Computed values

r2SCAN+rVV10//rev-vdW-DF2 predicts that the reaction Co(tmeda)Cl2* → Co(CH3N(CH2)CH2CH2N(CH3)CH3)Cl2* + H* on Co/Si-terminated CoSi(100) (tmeda: tetramethylethylenediamine) (remark: this method puts whole depositions too far uphill; the energy of spin polarization is rev-vdW-DF2's; the slab's lower magnetic state isn't used) has a reaction energy (each species adsorbed separately) of 0.42 eV.